In₃Ga₂AlP₆ [P3m1] | PET-MAD-S 1.6 (machine-learned potential) | Voigt–Reuss–Hill shear modulus 38.42 GPa | isotropic Young's modulus in the Voigt–Reuss–Hill (VRH) scheme 97.92 GPa | C11 125.6 GPa | C12 51.12 GPa | C13 34.77 GPa | C33 158.9 GPa
Al₂AsSb [P4̄m2], cell parameters taken from Ga₂AsSb | DFT-PBE | Voigt–Reuss–Hill shear modulus 33.44 GPa | isotropic Young's modulus in the Voigt–Reuss–Hill (VRH) scheme 83.47 GPa | C11 105.8 GPa | C12 20.51 GPa | C13 39.62 GPa
Se [P3₁21] | vdW-DF-cx | Voigt–Reuss–Hill shear modulus 20.48 GPa | isotropic Young's modulus in the Voigt–Reuss–Hill (VRH) scheme 50.50 GPa | C11 41.56 GPa | C12 11.44 GPa | C13 30.92 GPa; vs measured: Se (amorphous): Young's modulus 9.86 GPa (ultrasonic sound velocity); Se (gray, P3121): shear modulus 6.46 GPa
Cd₅Se₄Te [I4̄m2] | Stillinger-Weber (force field) | Voigt–Reuss–Hill shear modulus 27.71 GPa | isotropic Young's modulus in the Voigt–Reuss–Hill (VRH) scheme 70.23 GPa | C11 87.36 GPa | C12 26.32 GPa | C13 36.09 GPa | C33 81.56 GPa